Calculated properties

amorphous InGaZnO4 with 6.9 OH per nm², band of the Ga-O stretch of O bonded to Ga and W (one mode per cell) at the reacting site before the step O-WF5* + H2O → O-WF4(OH)* + HF (earlier: WF6 binds at O-H and loses F as HF), 1.2 nm² cell by PBEsol (remark: one small patch, and a learned potential made the glass) -> bond length averaged over the stretching bonds 1.895 Å
alpha-cristobalite SiO<sub>2</sub> (101) surface carrying 4.9 × 10¹⁴ single silanols/cm², band of the symmetric Mo-Cl stretch of Cl bonded to Mo (one mode per cell) at the reacting site after the step O-MoCl4* + N2H4 → O-MoCl3(NHNH2)* + HCl (earlier: MoCl5 binds at O-H and loses Cl as HCl), 1.6 nm² cell by rev-vdW-DF2 (remark: the product may have lower forms) -> bond length averaged over the stretching bonds 2.282 Å
Si(110) slab with H atoms on the remaining surface sites, band of the Si-Si stretch of SiH2 bonded to two Si (mixed with the Si-Si stretch of SiH3 bonded to Si; one mode per cell) at the reacting site before the step Si2H5* → SiH* + SiH4(g) (at two bonded surface atoms (Si-Si2H5 and Si-H)), 1.3 nm² cell by r²SCAN+rVV10 -> bond length averaged over the stretching bonds 2.353 Å, k<sub>∥</sub> (Cartesian, interatomic, along the bond) 8.2 eV/Å²
amorphous Si<sub>3</sub>N<sub>4</sub> at surface coverages of 4.3 nm⁻² for NH<sub>2</sub> and 4.3 nm⁻² for NH, band of the symmetric N-H stretch of weakly hydrogen-bonded NH2 bonded to Si (mixed with the symmetric N-H stretch of weakly hydrogen-bonded NH2 bonded to Hf and Si; one mode per cell) at the reacting site after the step N-H* + HfCl4 → N-HfCl3* + HCl, 1.2 nm² cell by rev-vdW-DF2 (remark: one small patch, and a learned potential made the glass; the product may have lower forms) -> bond length averaged over the stretching bonds 1.025 Å
bare Ru(0001), band of the antisymmetric Ti-Cl stretch of Cl bonded to Ru and Ti (one mode per cell) at the reacting site before the step TiCl3* → TiCl2* + Cl* (earlier: TiCl4 dissociates at its bond to Cl), 1.0 nm² cell by rev-vdW-DF2 -> bond length averaged over the stretching bonds 2.323 Å
HfO<sub>2</sub>(001) (monoclinic, hydroxylated, 7.6 bridging OH/nm²), band of the Hf-O stretch of OH bonded to three Hf (one mode per cell) at the reacting site after the step O-H* + HfCl4 → O-HfCl3* + HCl, 1.1 nm² cell by PBEsol (remark: the product may have lower forms) -> bond length averaged over the stretching bonds 2.154 Å
hydroxylated α-Al<sub>2</sub>O<sub>3</sub>(0001) slab bearing 15.3 bridging OH per square nanometer of surface, band of the O-H stretch of hydrogen-bonded OH bonded to two Al and Hf (the higher in wavenumber of 2 such; one mode per cell) at the reacting site after the step O-H* + Hf(OMe)4 → O-Hf(OMe)3* + MeOH, 1.4 nm² cell by PBEsol (remark: the product may have lower forms) -> bond length averaged over the stretching bonds 0.980 Å
pristine Mo(110), band of the antisymmetric Si-C stretch of CH3 bonded to Mo and Si (one mode per cell) at the reacting site after the step SiHMe3 → SiMe3* + H*, 1.1 nm² cell by rev-vdW-DF2 (remark: the product may have lower forms) -> bond length averaged over the stretching bonds 1.928 Å